DFT results

According to r²SCAN, beta-TeI has a high-frequency dielectric constant ε∞ (r2SCAN) of 11.67. Experimentally, TeI (α, P-1) has an electronic permittivity of 12.